{"compound": "4H-SiC", "space_group": "P63mc", "system": "P on Si's site next to a vacancy of Si, on the hexagonal site of Si and the quasi-cubic site of Si, net spin 3 μB at charge 0 and 2 μB at charge -1, in a metastable form at charge -1", "method": "HISS", "remark": "the spin is unsure", "generalized coordinate change ΔQ, charge states 0/-1 [amu^½ Å]": 0.86, "largest single-atom relaxation between charge states 0 and -1 [Å]": 0.10}
{"compound": "ordered Hf0.5Zr0.5O2", "space_group": "Pc, no. 7", "system": "W-H pair (W_Hf–H_i), M_tot = 1 μ_B at q = -2, M_tot = 0 μ_B at q = -3, metastable state at q = -3", "method": "HISS", "generalized coordinate change ΔQ, charge states -2/-3 [amu^½ Å]": 2.48, "largest single-atom relaxation between charge states -2 and -3 [Å]": 0.17}